Computed values

monoclinic Ti2USrO6 in C2 by r²SCAN -> mass per unit volume 7.19 g/cm3, E_hull (compound itself excluded from the hull) 43 meV/atom, E_coh 6.71 eV atom⁻¹, DOS at the Fermi level 0.25 per eV per atom
orthorhombic Mn4MgGeAs2 in Aem2 by r²SCAN -> mass per unit volume 4.75 g/cm3, E_hull (compound itself excluded from the hull) 54 meV/atom, E_coh 3.39 eV atom⁻¹
2H-barium manganite in P63/mmc by r²SCAN -> mass per unit volume 5.88 g/cm3, E_hull (compound itself excluded from the hull) -30 meV/atom, E_coh 5.38 eV atom⁻¹; vs experimental value: BaMnO3 (β, hexagonal, P63/mmc): density = 6.11 g/cm³ (X-ray density)
Na2Sb3F11 in C2/m by r2SCAN+rVV10 -> mass per unit volume 3.88 g/cm3, E_hull (compound itself excluded from the hull) 104 meV/atom, E_coh 3.84 eV atom⁻¹
cubic ZnRbBr3 in Pm-3m by r2SCAN+rVV10 -> mass per unit volume 4.59 g/cm3, E_hull (compound itself excluded from the hull) 82 meV/atom, E_coh 2.75 eV atom⁻¹
rhombohedral Co2La in R3m by r²SCAN -> mass per unit volume 8.48 g/cm3, E_coh 4.39 eV atom⁻¹, DOS at the Fermi level 0.57 per eV per atom
RbNi2P in Pmmn by GGA-PBE -> mass per unit volume 4.69 g/cm3, E_hull (compound itself excluded from the hull) 41 meV/atom, E_coh 3.79 eV atom⁻¹, DOS at the Fermi level 0.32 per eV per atom
tetragonal K2CeP2O8 in I41/amd by r²SCAN -> mass per unit volume 3.25 g/cm3, E_hull (compound itself excluded from the hull) 26 meV/atom, E_coh 5.49 eV atom⁻¹
tetragonal CrNa2As2 in I-42d by r²SCAN -> mass per unit volume 3.56 g/cm3, E_hull (compound itself excluded from the hull) 108 meV/atom, E_coh 2.65 eV atom⁻¹, DOS at the Fermi level 0.28 per eV per atom
double perovskite WZnCa2O6 by r²SCAN -> mass per unit volume 6.07 g/cm3, E_hull (compound itself excluded from the hull) 16 meV/atom, E_coh 5.77 eV atom⁻¹
tetragonal Li4OI2 in P4/mmm by GGA-PBE -> mass per unit volume 3.80 g/cm3, E_hull (compound itself excluded from the hull) 62 meV/atom, E_coh 3.18 eV atom⁻¹
rhombohedral Mn2Ba2RaO8 in R-3m by r²SCAN -> mass per unit volume 5.95 g/cm3, E_hull (compound itself excluded from the hull) -1 meV/atom, E_coh 5.21 eV atom⁻¹
tetragonal Sr2Sb in I4/mmm by r²SCAN -> mass per unit volume 4.35 g/cm3, E_hull (compound itself excluded from the hull) 30 meV/atom, E_coh 3.10 eV atom⁻¹, DOS at the Fermi level 0.28 per eV per atom
monoclinic Mn3Y2O6 in C2/m by r2SCAN+U -> mass per unit volume 5.07 g/cm3, E_hull (compound itself excluded from the hull) 88 meV/atom
monoclinic UMgSr2O6 in C2/m by r²SCAN -> mass per unit volume 6.42 g/cm3, E_hull (compound itself excluded from the hull) 14 meV/atom, E_coh 6.08 eV atom⁻¹
Heusler InTiAu2 by r²SCAN -> mass per unit volume 12.83 g/cm3, E_hull (compound itself excluded from the hull) 77 meV/atom, E_coh 3.80 eV atom⁻¹, DOS at the Fermi level 0.49 per eV per atom
orthorhombic yttrium borate in P212121 by r²SCAN -> mass per unit volume 4.18 g/cm3, E_hull (compound itself excluded from the hull) 35 meV/atom, E_coh 7.11 eV atom⁻¹
KNi2Te2 in I4/mmm by r2SCAN+rVV10 -> mass per unit volume 5.83 g/cm3, E_hull (compound itself excluded from the hull) 35 meV/atom, E_coh 3.61 eV atom⁻¹, DOS at the Fermi level 0.33 per eV per atom
orthorhombic MgNa6SeS3 in Pmn21 by r²SCAN -> mass per unit volume 2.13 g/cm3, E_hull (compound itself excluded from the hull) 26 meV/atom, E_coh 3.11 eV atom⁻¹
orthorhombic Pb3Au3La2Ca in Imm2 by r²SCAN -> mass per unit volume 9.83 g/cm3, E_hull (compound itself excluded from the hull) 18 meV/atom, E_coh 3.97 eV atom⁻¹, DOS at the Fermi level 0.45 per eV per atom
tetragonal Ir4Mn2LaSi2 in I4/mmm by r²SCAN -> mass per unit volume 12.34 g/cm3, E_coh 6.18 eV atom⁻¹, DOS at the Fermi level 0.252 per eV per atom
Hg2OI in C2/c by GGA-PBE -> mass per unit volume 8.03 g/cm3, E_hull (compound itself excluded from the hull) 7 meV/atom, E_coh 1.48 eV atom⁻¹
triclinic TaAgCs2S4 in P-1 by r2SCAN+rVV10 -> mass per unit volume 4.71 g/cm3, E_hull (compound itself excluded from the hull) 7 meV/atom, E_coh 4.42 eV atom⁻¹
monoclinic Os3As4Te2 in P21/c by r²SCAN -> mass per unit volume 10.90 g/cm3, E_hull (compound itself excluded from the hull) -32 meV/atom, E_coh 4.76 eV atom⁻¹